Compound & Space group & Method & Remark & Formation enthalpy [eV atom⁻¹] \\
\hline
yttrium silver silicide (YAgSi) & #187 & HSE06 & doubtful: it includes the strain energy of another functional's geometry & -0.54 \\
NaSrAlF6 & P312 & HSE06 & - & -3.69 \\
Ru$_3$PtAl$_4$ intermetallic & #47 & PBEsol & - & -0.80 \\
TiAg$_4$Al intermetallic & #65 & optB86b-vdW & doubtful: it includes the strain energy of another functional's geometry & -0.05 \\
CsMg4PAs2 & P4/mmm & PET-MAD-S 1.6+D3(BJ) (machine-learned potential) & - & -0.84 \\
YInSi$_2$O$_7$ & #5 & LDA & - & -3.05 \\
zirconium vanadium gallium nitride (ZrV$_2$GaN) & #63 & HSE06 & - & -0.81 \\
Mg$_2$ZnS$_2$Te & #36 & HSE06 & - & -1.20 \\
Cu$_2$Al$_2$Se$_3$Te & #5 & OFR2 & - & -0.58 \\
strontium bismuth niobium oxide (Sr$_2$BiNbO$_6$) & #148 & r2SCAN & - & -2.68 \\
HgZnSeTe & R3m & LDA & doubtful: it includes the strain energy of another functional's geometry & -0.29 \\
MoNi intermetallic & #123 & r²SCAN+rVV10 & - & 0.06 \\
Zn3HgS3Se & Pm & HSE06 & - & -0.75 \\
LaSc2AlN4 & Pmmm & HSE06 & - & -1.43 \\
VWRh$_6$ intermetallic & #123 & LDA & - & -0.34 \\
barium iridium bismuth oxide (Ba$_2$IrBiO$_6$) & #2 & SevenNet-l3i5 (machine-learned potential) & - & -1.72 \\
NbPd$_3$ intermetallic & #194 & PET-OMat-S (machine-learned potential) & - & -0.40 \\
lanthanum ruthenium indium boride (LaRu$_2$In$_2$B) & #123 & r2SCAN & - & -0.45 \\
LuIr$_2$ intermetallic & #227 & MS2 & doubtful: it includes the strain energy of another functional's geometry & -0.76 \\
gold gallium telluride (AuGaTe$_2$) & #122 & optB88-vdW & - & -0.23 \\
HfZrAg & P4/nmm & HSE06 & - & -0.02 \\
TiCu$_3$ intermetallic & #123 & r2SCAN & - & -0.01 \\
Na$_2$ThPbSeS$_3$ & #6 & r2SCAN & - & -1.57 \\
Na$_2$In$_2$S$_3$Se & #5 & HSE06 & - & -0.99 \\